DFT results

When Sc4Hf4Bi3As (space group I4mm) is calculated with HSE06, the calculated bandgap is 0.00 eV.
We ran HSE06 on the (100) surface of RbMgSb (space group P4/nmm) (12.1 Å film) and found that its calculated bandgap is 1.36 eV.
We ran HISS on Sn₅Se₆ (space group C2/m, no. 12) and found that its calculated bandgap is 0.00 eV.
When NbNiCuAl (space group F-43m) is calculated with HSE06, the calculated bandgap is 0.00 eV.
We ran HSEsol on the (100) surface of CuMoO4-III (space group P-1) (4.6 Å film) (remark: not the ground state) and found that its calculated bandgap is 2.05 eV.
We ran HISS on the (10-10) surface of Hf2NiAsP (space group P63/mmc) (9.8 Å film) and found that its calculated bandgap is 0.00 eV.
When the (010) surface of LaHS₂ (space group P2₁/m, no. 11) (13.2 Å film) is calculated with HSEsol, the calculated bandgap is 3.63 eV.
When ZrSn3Se8 (space group P2/m) is calculated with HSE06+D3(BJ), the calculated bandgap is 0.73 eV.
When In₂SiS₂Se (space group P1̄, no. 2) is calculated with HSE06, the calculated bandgap is 1.72 eV.
We ran HSE12s on MoV (space group Fd3̄m, no. 227) and found that its calculated bandgap is 0.00 eV.
We ran PBEsol on Mn₂BaGe₂ (space group I4/mmm, no. 139) and found that its calculated bandgap is 0.00 eV.
When a thin (101̄0)-oriented layer of CuCoRu (about 9 Å thick, with Pt for the outermost Cu) is calculated with HISS, the calculated bandgap is 0.00 eV.
When a thin (001)-oriented layer of AuY₅Te₄ (about 9 Å thick (on the ordered crystal's own axes), with Sc for the outermost Y) is calculated with HISS, the calculated bandgap is 0.00 eV.
When ZrNa₂Cl₆ (space group R3̄, no. 148) is calculated with HSEsol, the calculated bandgap is 4.85 eV.
When a thin (112̄0)-oriented layer of Ga₄N₃P (about 8 Å thick (on the ordered crystal's own axes)) is calculated with HSE12, the calculated bandgap is 1.55 eV.
When ordered Sr₁.₅Ca₀.₅YO₃ (space group Cm, no. 8) is calculated with HISS, the calculated bandgap is 0.00 eV.
When MgZrPd2 (space group P4/mmm) is calculated with PBEsol, the calculated bandgap is 0.00 eV.
When a freestanding sheet of PtSe₂Br₂ (space group C2/m, no. 12) (2 layers) is calculated with GW (G₀W₀@r2SCAN), the calculated bandgap is 1.78 eV.
We ran HSE06 on the (100) surface of CuFrO (space group Cmcm, no. 63) (9.1 Å film) and found that its calculated bandgap is 1.53 eV.
We ran PBEsol on CuNi5Sb2 (space group I4/mmm) and found that its calculated bandgap is 0.00 eV.
When GaPd₆W (space group P4/mmm, no. 123) is calculated with PBEsol, the calculated bandgap is 0.00 eV.
Measurements on TiSi (Pnma) find a band gap of 0 eV (metallic, no gap). We ran v2-sregTM on TiSi (space group Cmmm, no. 65) and found that its calculated bandgap is 0.00 eV.
We ran r2SCAN+D3(BJ)-ATM+SOC on the (11-20) surface of Sc2In3N5 (space group R3m) (7.0 Å film) and found that its calculated bandgap is 1.23 eV.
When Sn₂KS₄ (space group Cm, no. 8) is calculated with LC-ωPBE, the calculated bandgap is 7.57 eV.
When the (010) surface of KTlO (space group C2/m) (3.6 Å film) is calculated with HSEsol, the calculated bandgap is 2.53 eV.
When the (010) surface of CoAuNa₂O₄ (space group Amm2, no. 38) (7.2 Å film) is calculated with HISS (remark: not the ground state), the calculated bandgap is 3.58 eV.
When Sr₂AlGeBi (space group P2₁/m, no. 11) is calculated with HSE06, the calculated bandgap is 0.00 eV.
We ran PBEsol on AlAgSiSe₄ (space group I4̄, no. 82) and found that its calculated bandgap is 1.83 eV.
We ran HSE06 on the (010) surface of BiRhSr (space group P2₁/m, no. 11) (11.3 Å film) and found that its calculated bandgap is 0.00 eV.
Experimentally, bulk TiB2 (P6/mmm) has a band gap of 0 eV (a metal, no gap). We ran LDA on the (101̄1) surface of hexagonal TiB₂ (10.1 Å film) and found that its calculated bandgap is 0.00 eV.
We ran PBEsol on the (100) surface of Hf₃Ca₂O₈ (space group C2/m, no. 12) (5.2 Å film) (remark: doubtful: two programs disagree under PBEsol) and found that its calculated bandgap is 3.25 eV.
When a thin (010)-oriented layer of ordered InP₀.₄Sb₀.₆ (about 9 Å thick (on the ordered crystal's own axes)) is calculated with HSE06, the calculated bandgap is 0.00 eV.